Simulation summary

formula; space group; system; method; average isomer shift relative to Ir metal [mm/s]
La2MgIr4Sn3; P-4m2; 193Ir Mössbauer spectrum; r²SCAN; -0.02
Cr2Ir3B5; Imm2; Mössbauer hyperfine parameters of 193Ir; r²SCAN; 0.33
Fe2NiIr6; P42/mnm; Mössbauer hyperfine parameters of 193Ir; r²SCAN; 0.38
La2RuIr3Si4; P-4m2; 193Ir Mössbauer spectrum; r²SCAN; -0.01
FeIr4Al5; P4/mmm; Mössbauer hyperfine parameters of 193Ir; r²SCAN; -0.38
Ir4GeSi3; Pm; Mössbauer hyperfine parameters of 193Ir; r²SCAN; -0.45
Sc2Ir5GaSi2; P4/mbm; Mössbauer hyperfine parameters of 193Ir; r²SCAN; -0.09
Y2HfIr4Ge3; P-4m2; 193Ir Mössbauer spectrum; r²SCAN; 0.41
Ca2Ir2ZnGa3; Cm; Mössbauer hyperfine parameters of 193Ir; r²SCAN; 0.83
Fe2RhIr9; P4/mmm; 193Ir Mössbauer spectrum; r²SCAN; 0.33
W2Rh3Ir3; Amm2; Mössbauer hyperfine parameters of 193Ir; r²SCAN; 0.69
CrIr5; Cmmm; Mössbauer hyperfine parameters of 193Ir; r²SCAN; 0.42
FeCoIr6; P4/mmm; 193Ir Mössbauer spectrum; r²SCAN; 0.40
Y6Ir5; Immm; Mössbauer hyperfine parameters of 193Ir; r²SCAN; 1.64
Rh13Ir3; Amm2; Mössbauer hyperfine parameters of 193Ir; r²SCAN; 0.58
ScTi2Ir3; P4/mmm; Mössbauer hyperfine parameters of 193Ir; r²SCAN; 1.28
Sr2Ir4Ga3Sn; P-4m2; 193Ir Mössbauer spectrum; r²SCAN; 0.34
Y2Ir4GeSi3; P-4m2; 193Ir Mössbauer spectrum; r²SCAN; 0.61
BaIr2Sn2; P4/nmm; Mössbauer hyperfine parameters of 193Ir; r²SCAN; -0.21
Ru5Ir7; Cm; Mössbauer hyperfine parameters of 193Ir; r²SCAN; 0.53
Mg3Ir2P2; Cmcm; Mössbauer hyperfine parameters of 193Ir; r²SCAN; 0.51
MoRhIr2; Amm2; Mössbauer hyperfine parameters of 193Ir; r²SCAN; 0.71
Yb3Ir3Ga8; Immm; Mössbauer hyperfine parameters of 193Ir; r²SCAN; -0.28
ScZr2Ir3; P-3m1; Mössbauer hyperfine parameters of 193Ir; r²SCAN; 1.45
NiIr2; C2/m; Mössbauer hyperfine parameters of 193Ir; r²SCAN; 0.40
CaIr2GaSi; P4/nmm; Mössbauer hyperfine parameters of 193Ir; r²SCAN; 0.71
Ta4RhIr3; Pmmm; Mössbauer hyperfine parameters of 193Ir; r²SCAN; 1.01
La2NbIr4Si3; P-4m2; Mössbauer hyperfine parameters of 193Ir; r²SCAN; 0.75
Sr3IrO6; R-3; Mössbauer hyperfine parameters of 193Ir; r²SCAN; 0.84
La2Ir5P2; P4/mmm; 193Ir Mössbauer spectrum; r²SCAN; -0.17
Sr2Ir3Ga9; C2/c; 193Ir Mössbauer spectrum; r²SCAN; -0.21
TiWIr6; P-6m2; 193Ir Mössbauer spectrum; r²SCAN; 0.57